Task: estimate the RPBE//r2SCAN+rVV10 result for the etch step (*CH2)(*O)2SiF + HF(g) + H2O(g) → (*CH2)(*O)SiF2 + *OH + H2O(g) (HF breaking the Si-O back bond, with H2O as the proton's relay; CH2 in place of one of the site's O neighbours) on α-cristobalite SiO2(101) with 4.9 single silanols per nm² (1.63 nm² cell) (remark: not checked against measurements; a better way to the gas may need less).
Answer: desorption energy of the gaseous product 0.13 eV

Q: What does PBE0-D3(BJ)//ωB97X-D3(BJ) give for gaseous Rh(C4H6) (name: (butadiene)rhodium) (remark: not checked against measurements)?
A: The vertical ionization energy is 6.45 eV, the adiabatic ionization energy is 6.19 eV and the vertical electron affinity is 0.40 eV.

Q: What does ωB97M-V//PBE0-D3(BJ) give for the gas-phase reaction [Zn(NiPr2)2]2 → 2 Zn(NiPr2)2 (remark: not checked against measurements)?
A: The dissociation enthalpy at 298 K is 91.7 kJ/mol, the Gibbs energy of reaction at 298 K and 1 bar is 17 kJ/mol, the Gibbs energy of reaction at 500 K and 1 bar is -31 kJ/mol and the Gibbs energy of reaction at 700 K and 1 bar is -76 kJ/mol.

Task: estimate the ωB97X-D3(BJ) result for gaseous OsH⁻ (triplet, anion of: osmium monohydride) (remark: a ground state's spin is unsure).
Answer: Os-H distance 1.606 Å

Task: estimate the rev-vdW-DF2 with HSE06 band edges result for an interstitial copper atom (Cu_i) in cubic O3SrTi in Pm-3m (chemical potentials referenced to the elemental phases) (remark: a lower state may be missing; not checked against measurements).
Answer: formation energy with Fermi level in mid gap 2.65 eV and most stable charge with Fermi level in mid gap 2 e

Q: What does ωB97M-V//ωB97X-D3(BJ) give for the gas-phase dissociative electron attachment e⁻ + WCp2H → WCp2⁻ + H (remark: not checked against measurements)?
A: The thermochemical threshold energy at 0 K is 2.64 eV.

Q: What does r2SCAN-D4//ωB97X-D3(BJ) give for the gas-phase DEA reaction Sn(GeH3)Cl3 + e⁻ → Sn(GeH3)Cl2⁻ + Cl (remark: not checked against measurements)?
A: The thermochemical threshold energy at 0 K is 0.41 eV.

Q: What does r2SCAN+rVV10//rev-vdW-DF2 give for the (221) surface of NiSi2 in Fm-3m (outer planes as cut: Ni/Si2/Ni/Si2 at depths of 0.0/0.5/0.9/1.4 Å) (remark: not checked against measurements)?
A: The work function is 4.81 eV.
Experiment gives NiSi2 (Fm-3m) a work function of 5.03 eV.

Q: What does r2SCAN ΔSCF on r2SCAN+rVV10 geometries give for a C atom (bonded to 3 H and Al, and to Ir of the surface) of intact adsorbed AlMe2Cl on clean Ir(111) surface (coverage = 0.98/nm2) (remark: its lab check passed, but had no case like this; partly dissociated, with a bond stretched by over 18%)?
A: The core-level C 1s binding energy (from the Fermi level, calibrated to one measured line) is 283.56 eV.

Task: estimate the HSE06+rVV10 on r2SCAN+rVV10 geometries result for single Pt atom on a pristine 2D GaSe sheet, one monolayer thick and freestanding (remark: not checked against measurements).
Answer: barrier to pass through the sheet from its deepest site 2.16 eV

Q: What does rev-vdW-DF2//r2SCAN+rVV10 give for the reaction O-H* + MoO2Cl2 → O-MoO2Cl* + HCl at a full inhibitor layer of butylphosphonic acid (bound by BuPO3H2 + OH* → PC4H10O3* + H2O; 4.5 per nm²), less one molecule per cell, on hydroxylated ZrO2(-111) in the monoclinic phase, with 4.5 bridging OH/nm² (surface cell area 1.33 nm²) (remark: not checked against measurements; the reference layer relaxed to a lower form)?
A: The reaction energy (from the separated reactants to the separated products) is 0.60 eV.

Q: What does r2SCAN meta-GGA give for W-site S at the commensurate tetragonal WSi2(110)/TiN(111) heterointerface, N-terminated on the TiN side (areal solute density 1/0.71 nm⁻², commensurate 4:9 surface cells, θ = 0.2°, ε(TiN) = 1.2%, 0.4%) (remark: not checked against measurements; an idealized interface, with no sites tried inside the TiN; the solute relaxes over 1 Å off that site)?
A: The segregation energy from a substitutional site in bulk WSi2 (negative if bound) (most stable site) is -4.59 eV.

Task: estimate the r2SCAN meta-GGA result for an O atom (neighbours Ga at 2.03 Å (which has 5 O), Zn at 2.07 Å (4 O), In at 2.13 Å (6 O), In at 2.25 Å (5 O); 2.52 Å from the defect) at an O vacancy holding two H (charge 0; as two H on metals; the missing O was bonded to 2 In and 1 Ga; nearest metals Ga at 1.8 Å, In at 2.1 Å, Zn at 3.0 Å, In at 3.2 Å and Zn at 3.4 Å) in amorphous oxide with a metal composition of In:Ga:Zn = 5:1:6 (remark: such values missed their lab check; a learned potential made the glass; includes a lasting rearrangement of the glass).
Answer: quadrupole coupling C_Q of ¹⁷O -2.19 MHz and field-gradient asymmetry η 0.32

Q: What does r2SCAN meta-GGA give for an O atom (bonded to 2 Ga and 1 Zn; to 2 Ga and 2 Zn without the defect; 3.98 Å from the defect) at interstitial H (charge +1; as a hydroxyl; nearest metals Zn at 2.3 Å, Zn at 2.4 Å, Ga at 2.5 Å, Zn at 2.5 Å and Zn at 2.6 Å) in a-Ga-Zn-O (cation ratio Ga:Zn = 1:2) (remark: such values missed their lab check; a learned potential made the glass)?
A: The quadrupole coupling C_Q of ¹⁷O is 5.31 MHz and the field-gradient asymmetry η is 0.39.

Q: What does LAK + defect scattering theory give for interstitial O in TaSi2 in P6222 (remark: not checked against measurements)?
A: The residual resistivity in the dilute limit (averaged over directions) is 38.5 μΩ cm per at.%.

Q: What does r2SCAN meta-GGA give for an O atom (bonded to 2 Ga and 1 Zn; 2.69 Å from the defect) at interstitial H (charge -1; as H on metal; nearest metals Ga at 1.6 Å, Zn at 2.0 Å, Ga at 2.8 Å, In at 3.0 Å and Ga at 3.3 Å) in am-InGaZnO4 (remark: such values missed their lab check; a learned potential made the glass; usually not the lowest form at this charge; includes a lasting rearrangement of the glass)?
A: The quadrupole coupling C_Q of ¹⁷O is 5.35 MHz and the field-gradient asymmetry η is 0.26.

Task: estimate the r2SCAN meta-GGA result for Sn on Ga's site next to interstitial O in beta-Ga2O3 in C2/m (in its lowest form at each charge) (remark: not checked against measurements).
Answer: lowest principal value of the elastic dipole (positive if it expands the crystal) (charge -1, Fermi level at the valence band top) 4.1 eV, middle principal value of the elastic dipole (positive if it expands the crystal) (charge -1, Fermi level at the valence band top) 20.7 eV and highest principal value of the elastic dipole (positive if it expands the crystal) (charge -1, Fermi level at the valence band top) 23.5 eV

Q: What does r2SCAN + Landauer transport give for the Mo-decorated Σ9 (221)[1-10] symmetric tilt grain boundary in fcc Cu (on Cu sites, solute coverage 5.21 atoms/nm²) (remark: this method missed its lab check on pure metals' clean boundaries; the solute changed the boundary's structure; may not be converged)?
A: The specific resistance added to the clean boundary's is 0.737 fΩ m², the specific resistance is 0.986 fΩ m², the mean electron reflection probability is 52.9 % and the Landauer conductance per area is 0.5364 ×10¹⁵ S/m².

Q: What does binary-encounter-Bethe (BEB) theory on Hartree-Fock orbitals with an ωB97M-V threshold give for gaseous C2F5Cl (name: chloropentafluoroethane) (remark: not checked against measurements)?
A: The total electron-impact ionization cross section at 200 eV is 8.98 Å², the total electron-impact ionization cross section at 500 eV is 5.92 Å² and the total electron-impact ionization cross section at 1000 eV is 3.77 Å².

Q: What does ωB97M-V//r2SCAN+rVV10 give for In(acac)3 adsorbed on hydroxylated wurtzite ZnO(0001), with 5.6 bridging OH per nm² (molecular adsorption, coverage 0.69 nm⁻²) (remark: not checked against measurements; partly dissociated, with a bond stretched by over 18%; the slab has an unscreened polarization field; a bond of the surface opens)?
A: The adsorption energy (negative if bound) is -2.24 eV.

Q: What does DFT-LDA give for In-substituted GaN in the rocksalt structure (In cation-site fraction 8.33%) (zero pressure, one Ga44In4N48 SQS) (remark: not checked against measurements)?
A: The lattice constant a is 4.224 Å.

Q: What does ωB97M-V//r2SCAN+rVV10 give for the reaction Sc(HCOO)2* + F* + HCOOH(g) → Sc(HCOO)3* + HF(g) at a top Sc atom (originally bonded to 5 F) on fivefold site of ScF3(100) (1.62 nm² supercell) (remark: not checked against measurements; a state may be metastable)?
A: The reaction energy of the ligand's uptake is 0.09 eV.

Q: What does HSE06 on r2SCAN geometries (VASP) give for Ti on Si's site at the quadruple Shockley stacking fault (4,4) on (0001) in SiC in P63mc (4H polytype, Zhdanov numbers counted towards the Si face, charge 0, relative to its cubic site in the bulk) (remark: not checked against measurements)?
A: The site energy (0.9 Å from the fault's middle towards the anion face, in hexagonal stacking) is 0.088 eV and the site energy (1.6 Å from the fault's middle towards the cation face, in cubic stacking) is 0.008 eV.

Task: estimate the ωB97M-V//r2SCAN+rVV10 result for H2O2/Si(111):CH3, with each top-layer Si bonded to a single CH3 (coverage 0.87 per nm², reacted: split into OH2 (unbound) and O (on Si), 1 O-O and 1 O-H bonds opened and 1 O-H bond formed) (remark: not checked against measurements; other products may be lower).
Answer: reactive adsorption energy from the gas (negative if exothermic) -4.56 eV